When cyclo[CH2CH2CHCHCH] on the (111) face of C54 TiSi2, Si-terminated is calculated with rev-vdW-DF2, the closest C(ads)–Si(surf) contact is 1.94 Å and the d_max(C-C) within the adsorbate is 1.55 Å.

When CH3CHCH bound to the silicon-terminated (10-11) face of hexagonal-phase MoSi2 is calculated with rev-vdW-DF2, the closest C(ads)–Si(surf) contact is 1.88 Å, the closest C(ads)–Mo(surf) contact is 2.37 Å, the longest C-H bond length in the adsorbate is 1.10 Å and the d_max(C-C) within the adsorbate is 1.50 Å.

When Co/Si-terminated CoSi2(110) with adsorbed CH2CHCCH is calculated with rev-vdW-DF2, the closest C(ads)–Si(surf) contact is 1.86 Å, the closest C(ads)–Co(surf) contact is 2.10 Å, the longest C-H bond length in the adsorbate is 1.10 Å and the d_max(C-C) within the adsorbate is 1.45 Å.

When adsorbed CH3C(C)C(CH)CH3 on the Ru/Si-terminated (110) surface of CsCl-type RuSi is calculated with rev-vdW-DF2, the closest C(ads)–Si(surf) contact is 1.82 Å, the closest C(ads)–Ru(surf) contact is 2.07 Å, the d_max(C-C) within the adsorbate is 1.51 Å and the C–H bond length in the adsorbate is 1.14 Å.

When CHCCH/TaSi2(10-12) (Si-terminated) is calculated with rev-vdW-DF2 (remark: the surface itself rearranges), the closest C(ads)–Si(surf) contact is 1.88 Å, the closest C(ads)–Ta(surf) contact is 2.20 Å, the C–H bond length in the adsorbate is 1.10 Å and the d_max(C-C) within the adsorbate is 1.41 Å.

When Ni/Si-terminated NiSi(111) with adsorbed CH3NCH2CH is calculated with rev-vdW-DF2, the closest C(ads)–Si(surf) contact is 1.93 Å, the closest N(ads)–Si(surf) contact is 1.73 Å, the C–C bond length in the adsorbate is 1.53 Å and the C–N bond length in the adsorbate is 1.46 Å.

When CH2CNH adsorbed at the (011) face of IrSi with Si termination (axis convention b < a < c) is calculated with rev-vdW-DF2, the closest C(ads)–Si(surf) contact is 2.03 Å, the closest C(ads)–Ir(surf) contact is 2.04 Å, the closest N(ads)–Si(surf) contact is 1.82 Å, the C–H bond length in the adsorbate is 1.10 Å, the C–C bond length in the adsorbate is 1.46 Å and the C–N bond length in the adsorbate is 1.34 Å.

When CCCCC adsorbed on Ni-terminated δ-Ni2Si(100) (axes b < a < c) is calculated with rev-vdW-DF2, the closest C(ads)–Si(surf) contact is 1.84 Å, the closest C(ads)–Ni(surf) contact is 2.01 Å and the d_max(C-C) within the adsorbate is 1.32 Å.

We ran rev-vdW-DF2 on C2 adsorbed on Co/Si-terminated CoSi(100) precovered with 15.4 Si per nm² (1.17 nm² cell) (remark: the surface itself rearranges) and found that its closest C(ads)–Si(surf) contact is 1.83 Å and its C–C bond length in the adsorbate is 1.45 Å.

We ran rev-vdW-DF2 on CHCHCCHCH adsorbed on Si-terminated NiSi2(111) and found that its closest C(ads)–Si(surf) contact is 1.86 Å, its closest C(ads)–Ni(surf) contact is 2.10 Å, its longest C-H bond length in the adsorbate is 1.10 Å and its d_max(C-C) within the adsorbate is 1.49 Å.

When CH3CHCHC/NbSi2(10-12) (Si-terminated) is calculated with rev-vdW-DF2, the closest C(ads)–Si(surf) contact is 1.87 Å, the closest C(ads)–Nb(surf) contact is 2.39 Å, the d_max(C-C) within the adsorbate is 1.52 Å and the C–H bond length in the adsorbate is 1.10 Å.

We ran rev-vdW-DF2 on Pt(MeCp)(CH3)3 adsorbed on Si-terminated PtSi(011) (axes b < a < c) and found that its closest C(ads)–Si(surf) contact is 2.10 Å, its longest Pt-C bond length in the adsorbate is 2.51 Å and its d_max(C-C) within the adsorbate is 1.49 Å.